Calculated properties

With r²SCAN+rVV10, we obtain for Mn3Ni3Ge2 (manganese nickel germanide) (R-3m, rhombohedral) a N(E) within ~0.2 eV of EF of 0.576 states/eV per atom, a spin polarization ratio near the Fermi energy of -1.65 % and a largest single-site spin moment (m_max) of 2.979 Bohr magnetons. Calculations on ordered Ge0.5Si0.5C (P3m1, trigonal) with GW (G₀W₀@PBE) yield a calculated band gap Eg of 3.05 eV. With PBE+D3(BJ), we obtain for LiBiI4 (lithium bismuth iodide) (Imma, orthorhombic) (-0.5% biaxial strain in the (001) plane) (remark: doubtful) a hole conductivity effective mass (directional harmonic mean) of 0.813 m_e. Calculations on marcasite FeS2 (Pnnm) (-2% biaxial strain in the (001) plane) with GW (G₀W₀@PBE) yield a calculated band gap Eg of 0.74 eV.